When GaTl2KCl6 [P-3m1, #164] is calculated with r2SCAN + spin-orbit coupling, the valence-band spin splitting Δ_v is 0.00 meV, the valence-band spin-splitting strength α_v is 0.00 eV Å, the CB spin splitting is 0.00 meV and the coefficient α of the linear-in-k spin splitting in the conduction band is 0.00 eV Å.
We ran r2SCAN + spin-orbit coupling on AuNaRbAs [P21/m, #11] and found that its valence-band spin splitting Δ_v is 0.00 meV, its valence-band spin-splitting strength α_v is 0.00 eV Å, its CB spin splitting is 0.00 meV and its coefficient α of the linear-in-k spin splitting in the conduction band is 0.00 eV Å.
We ran r2SCAN + spin-orbit coupling on La2HAsO [I-4m2, #119] and found that its valence-band spin splitting Δ_v is 0.00 meV, its valence-band spin-splitting strength α_v is 0.07 eV Å, its CB spin splitting is 0.00 meV and its coefficient α of the linear-in-k spin splitting in the conduction band is 0.08 eV Å.
We ran r2SCAN + spin-orbit coupling on K2PbUO6 [Fm-3m] and found that its valence-band spin splitting Δ_v is 0.00 meV, its valence-band spin-splitting strength α_v is 0.00 eV Å, its CB spin splitting is 0.00 meV and its coefficient α of the linear-in-k spin splitting in the conduction band is 0.00 eV Å.
When Hf2N2S [Immm, #71] is calculated with r2SCAN + spin-orbit coupling, the valence-band spin splitting Δ_v is 0.00 meV, the valence-band spin-splitting strength α_v is 0.00 eV Å, the CB spin splitting is 0.00 meV and the coefficient α of the linear-in-k spin splitting in the conduction band is 0.00 eV Å.
We ran r2SCAN + spin-orbit coupling on TaRb3Te2Se2 [Fmm2, #42] and found that its valence-band spin splitting Δ_v is 3 meV, its valence-band spin-splitting strength α_v is 0.07 eV Å, its CB spin splitting is 8 meV and its coefficient α of the linear-in-k spin splitting in the conduction band is 0.20 eV Å.
When ZrCuKSe3 [Cmcm, #63] is calculated with r2SCAN + spin-orbit coupling, the valence-band spin splitting Δ_v is 0.00 meV, the valence-band spin-splitting strength α_v is 0.00 eV Å, the CB spin splitting is 0.00 meV and the coefficient α of the linear-in-k spin splitting in the conduction band is 0.00 eV Å.
When C15H14N4O4 [P-1] is calculated with r2SCAN + spin-orbit coupling, the valence-band spin splitting Δ_v is 0.00 meV, the valence-band spin-splitting strength α_v is 0.00 eV Å, the CB spin splitting is 0.00 meV and the coefficient α of the linear-in-k spin splitting in the conduction band is 0.00 eV Å.
We ran r2SCAN + spin-orbit coupling on Np2LiNa3N6 [C2/m, #12] and found that its valence-band spin splitting Δ_v is 0.00 meV, its valence-band spin-splitting strength α_v is 0.00 eV Å, its CB spin splitting is 0.00 meV and its coefficient α of the linear-in-k spin splitting in the conduction band is 0.00 eV Å.
When InTeI [P21/c] is calculated with r2SCAN + spin-orbit coupling, the valence-band spin splitting Δ_v is 0.00 meV, the valence-band spin-splitting strength α_v is 0.00 eV Å, the CB spin splitting is 0.00 meV and the coefficient α of the linear-in-k spin splitting in the conduction band is 0.00 eV Å.
When Rh5Ta4Sb5 [I-4, #82] is calculated with r2SCAN + spin-orbit coupling, the valence-band spin splitting Δ_v is 4 meV, the valence-band spin-splitting strength α_v is 0.12 eV Å, the CB spin splitting is 18 meV and the coefficient α of the linear-in-k spin splitting in the conduction band is 0.25 eV Å.
When VCuBi2O7 [P-1, #2] is calculated with r2SCAN + spin-orbit coupling, the valence-band spin splitting Δ_v is 0.00 meV, the valence-band spin-splitting strength α_v is 0.00 eV Å, the CB spin splitting is 0.00 meV and the coefficient α of the linear-in-k spin splitting in the conduction band is 0.00 eV Å.
We ran r2SCAN + spin-orbit coupling on Y3CBr5 [P-1, #2] and found that its valence-band spin splitting Δ_v is 0.00 meV, its valence-band spin-splitting strength α_v is 0.00 eV Å, its CB spin splitting is 0.00 meV and its coefficient α of the linear-in-k spin splitting in the conduction band is 0.00 eV Å.
When Cd2BaK2H8 [R-3m, #166] is calculated with r2SCAN + spin-orbit coupling, the valence-band spin splitting Δ_v is 0.00 meV, the valence-band spin-splitting strength α_v is 0.00 eV Å, the CB spin splitting is 0.00 meV and the coefficient α of the linear-in-k spin splitting in the conduction band is 0.00 eV Å.
When C6H16Cl2N2Pd [Cc] is calculated with r2SCAN + spin-orbit coupling, the valence-band spin splitting Δ_v is 4 meV and the CB spin splitting is 0.00 meV.
When Ta2Tl4S11 [P-1, #2] is calculated with r2SCAN + spin-orbit coupling, the valence-band spin splitting Δ_v is 0.00 meV, the valence-band spin-splitting strength α_v is 0.00 eV Å, the CB spin splitting is 0.00 meV and the coefficient α of the linear-in-k spin splitting in the conduction band is 0.00 eV Å.
We ran r2SCAN + spin-orbit coupling on C7H8AgN5O3 [P-1, #2] and found that its valence-band spin splitting Δ_v is 0.00 meV, its valence-band spin-splitting strength α_v is 0.00 eV Å, its CB spin splitting is 0.00 meV and its coefficient α of the linear-in-k spin splitting in the conduction band is 0.00 eV Å.
When PaGa2NaCl8 [P2/m, #10] is calculated with r2SCAN + spin-orbit coupling, the valence-band spin splitting Δ_v is 0.00 meV, the valence-band spin-splitting strength α_v is 0.00 eV Å, the CB spin splitting is 0.00 meV and the coefficient α of the linear-in-k spin splitting in the conduction band is 0.00 eV Å.
We ran r2SCAN + spin-orbit coupling on AgTlF2 [Amm2, #38] and found that its valence-band spin splitting Δ_v is 57 meV, its CB spin splitting is 9 meV and its coefficient α of the linear-in-k spin splitting in the conduction band is 0.19 eV Å.
We ran r2SCAN + spin-orbit coupling on ZrBaGeO5 [C2/c, #15] and found that its valence-band spin splitting Δ_v is 0.00 meV, its valence-band spin-splitting strength α_v is 0.00 eV Å, its CB spin splitting is 0.00 meV and its coefficient α of the linear-in-k spin splitting in the conduction band is 0.00 eV Å.
When C10H11F4N3O6 [C2, #5] is calculated with r2SCAN + spin-orbit coupling, the valence-band spin splitting Δ_v is 0.00 meV and the CB spin splitting is 0.00 meV.
We ran r2SCAN + spin-orbit coupling on C9H11O3N [P1] and found that its valence-band spin splitting Δ_v is 0.00 meV and its CB spin splitting is 0.00 meV.
When AgRb5O2S [P4/mmm, #123] is calculated with r2SCAN + spin-orbit coupling, the valence-band spin splitting Δ_v is 0.00 meV, the valence-band spin-splitting strength α_v is 0.00 eV Å, the CB spin splitting is 0.00 meV and the coefficient α of the linear-in-k spin splitting in the conduction band is 0.00 eV Å.
When ScBaHO2 [P3221, #154] is calculated with r2SCAN + spin-orbit coupling, the valence-band spin splitting Δ_v is 0.00 meV and the CB spin splitting is 0.00 meV.
When Au2CuKS2 [C2/m, #12] is calculated with r2SCAN + spin-orbit coupling, the valence-band spin splitting Δ_v is 0.00 meV, the valence-band spin-splitting strength α_v is 0.00 eV Å, the CB spin splitting is 0.00 meV and the coefficient α of the linear-in-k spin splitting in the conduction band is 0.00 eV Å.
We ran r2SCAN + spin-orbit coupling on RhBiLi4O6 [C2, #5] and found that its valence-band spin splitting Δ_v is 14 meV, its valence-band spin-splitting strength α_v is 0.15 eV Å, its CB spin splitting is 0.00 meV and its coefficient α of the linear-in-k spin splitting in the conduction band is 0.07 eV Å.
When NaAgSrBr4 [Imma] is calculated with r2SCAN + spin-orbit coupling, the valence-band spin splitting Δ_v is 0.00 meV, the valence-band spin-splitting strength α_v is 0.00 eV Å, the CB spin splitting is 0.00 meV and the coefficient α of the linear-in-k spin splitting in the conduction band is 0.00 eV Å.
We ran r2SCAN + spin-orbit coupling on CuRbI2Br6 [P-1, #2] and found that its valence-band spin splitting Δ_v is 0.00 meV, its valence-band spin-splitting strength α_v is 0.00 eV Å, its CB spin splitting is 0.00 meV and its coefficient α of the linear-in-k spin splitting in the conduction band is 0.00 eV Å.
We ran r2SCAN + spin-orbit coupling on IrK3F8 [I4/mmm, #139] and found that its valence-band spin splitting Δ_v is 0.00 meV, its valence-band spin-splitting strength α_v is 0.00 eV Å, its conduction-band split-off energy is 0.57 eV, its CB spin splitting is 0.00 meV and its coefficient α of the linear-in-k spin splitting in the conduction band is 0.00 eV Å.
When VSbO5 [C2/c, #15] is calculated with r2SCAN + spin-orbit coupling, the valence-band spin splitting Δ_v is 0.00 meV, the valence-band spin-splitting strength α_v is 0.00 eV Å, the CB spin splitting is 0.00 meV and the coefficient α of the linear-in-k spin splitting in the conduction band is 0.00 eV Å.
We ran r2SCAN + spin-orbit coupling on KVO6S [P212121, #19] and found that its valence-band spin splitting Δ_v is 3 meV and its CB spin splitting is 0.00 meV.
When Rb6SbO5Cl [F-43m] is calculated with r2SCAN + spin-orbit coupling, the valence-band spin splitting Δ_v is 0.00 meV and the CB spin splitting is 0.00 meV.